Formula & Space group & Case & Method & Remark & Result & measured \\
\hline
Cd2AsCl & R3m & (11-20) surface, 8.8 Å film & GGA-PBE & - & E$_{vac}$ − E$_{CBM}$ 4.3 eV & - \\
GeSi$_2$N$_4$ & P2$_1$/m & - & GGA-PBE & - & calculated direct band gap 3.707 eV & - \\
HfZr$_2$VN$_4$ & Cmmm & - & HSE & - & maximum site-projected spin moment 1.870 μB & - \\
CaMgC2N4 & C2/m & (010) surface, 3.4 Å film & GGA-PBEsol & - & E$_{vac}$ − E$_{CBM}$ 1.9 eV & - \\
CoNi$_2$Si$_6$(11$\bar{2}$0) & P$\bar{3}$m1 & 3.8 Å thick & GGA-PBEsol & - & work function φ 4.7 eV & - \\
2H-InAs(10$\bar{1}$0) & - & 11.2 Å thick & GGA-PBEsol & - & ionization potential (IP) 4.9 eV & InAs (F-43m): ionisation energy 5.31 eV (photothreshold) \\
cubic AlP & - & - & CHGNet 0.3.0 (machine-learned potential) & - & V/N 21 Å³/atom & - \\
Cd4STe2Se & Pmm2 & - & PET-OMat-S+D3(BJ) (machine-learned potential) & - & polycrystalline transverse sound velocity 1.546 km s⁻¹; Debye temperature from elastic constants 165.8 K & - \\
AuAg(11$\bar{2}$0) & P$\bar{6}$m2 & 10.2 Å thick & GGA-PBE & - & surface energy 0.9 J/m² & - \\
MnZnOS & P3m1 & (11-20) surface, 5.5 Å film & PET-OMat-S (machine-learned potential) & - & surface energy 0.5 J/m² & - \\
HfZr$_2$N$_4$ & Imma & - & PET-MAD-S 1.6 (machine-learned potential) & - & V/N 13 Å³/atom & - \\
PbHgSe$_2$ & R3m & 2D form, 3L & r2SCAN+D3(BJ) & doubtful & E$_{vac}$ − E$_{CBM}$ 6.0 eV & - \\
TiGeO$_4$ & Pnc2 & - & r2SCAN+rVV10 & - & calculated bandgap energy 2.9 eV & - \\
Sc2Ge2Se3S2 & P-3m1 & - & DFT-LDA & doubtful: it includes the strain energy of another functional's geometry & alloy formation enthalpy from the P$\bar{3}$m1 parent compounds Sc$_2$Ge$_2$Se$_5$ and Sc$_2$Ge$_2$S$_5$ 13.80 meV atom⁻¹ & - \\
Hg$_2$SeTe(11$\bar{2}$0) & R3m & 6.7 Å thick & PET-MAD-S 1.6 (machine-learned potential) & - & surface energy 0.2 J/m² & - \\
antifluorite Mg2Ge & Fm-3m & (311) surface, 5.8 Å film & GGA-PBEsol & - & surface energy 1.2 J/m² & - \\
Pb$_5$Se$_4$Te(11$\bar{2}$0) & R$\bar{3}$m & 6.5 Å thick & DFT-LDA & doubtful: it includes the strain energy of another functional's geometry & surface energy 0.6 J/m² & - \\
ZrSiC2 & P3m1 & (11-20) surface, 6.6 Å film & GGA-PBEsol & - & surface energy 1.4 J/m² & - \\
IrPt$_2$(001) & Immm & 8.3 Å thick & GGA-PBE & - & work function φ 5.4 eV & - \\
InAsS$_4$ & P2/m & 2D form, 1L & PBE+D3(BJ) & - & electronic density of states near the Fermi level (within about 0.2 eV) 0.346 states/eV per atom & - \\
Ta$_2$NbVN$_4$ & Cm & - & GGA-PBE & - & electronic density of states near the Fermi level (within about 0.4 eV) 0.120 states/eV per atom & - \\
cubic Laves phase HfZn$_2$ & - & Mn$_{Hf}$, on 1 of 8 sublattice sites & GGA-PBEsol & - & lattice constant a 7.167 Å; average nearest-neighbor distance at the 16-coordinate dopant site 2.952 Å; ΔV/V (per-atom volumes) -2.827 % & - \\
Hf$_2$TiS$_3$Se$_3$ & Cm & 2D form, 1L & vdW-DF & - & ionization potential (IP) 5.9 eV & - \\
BaAsBr & Cc & - & GGA-PBEsol & - & lattice constant a 9.663 Å; cell parameter along the b axis 4.934 Å; c lattice constant 9.640 Å; ρ 4.870 g/cm³; nearest-neighbor distance averaged over all atoms 2.918 Å; cell angle beta (conventional cell) 119.9 degrees & - \\
CoPtSi$_4$ & R$\bar{3}$m & Ni$_{Co}$, on 1 of 4 sublattice sites & optB88-vdW & - & electronic density of states near the Fermi level (within about 0.4 eV) 0.205 states/eV per atom & - \\
CsCl-type SrCd(110) & - & 8.4 Å thick & r²SCAN & - & surface energy 0.6 J/m² & - \\
WP$_2$(100) & C2/m & 7.4 Å thick & r²SCAN & - & electronic density of states near the Fermi level (within about 0.2 eV) 0.519 states/eV per atom & - \\
Ti$_2$MoSi$_6$(001) & C222 & 19.4 Å thick & PET-MAD-S 1.6 (machine-learned potential) & - & surface energy 1.9 J/m² & - \\
Ge$_2$Si$_3$ & R3m & Si$_{Ge}$ (q = 0) (site 1 of 4), 40-atom simulation cell, Ge-rich chemical potentials & GGA-PBEsol & doubtful: it includes the strain energy of another functional's geometry & defect formation enthalpy ΔH$_f$ -0.1 eV & - \\
Cd$_2$SeTe(11$\bar{2}$0) & P3m1 & 9.1 Å thick & GGA-PBE & - & ionization potential (IP) 5.6 eV & - \\
Li$_2$ZnSi$_3$(11$\bar{2}$0) & P3m1 & 8.1 Å thick & GGA-PBEsol & doubtful: it includes the strain energy of another functional's geometry & surface energy 0.9 J/m² & - \\
β-Ge$_3$N$_4$ & - & C$_{N}$ (site 1 of 2), on 1 of 16 sublattice sites & GGA-PBE & doubtful & calculated widest DOS gap near the Fermi level E$_F$ 0.666 eV; calculated electronic gap between occupied and empty levels 0.666 eV & - \\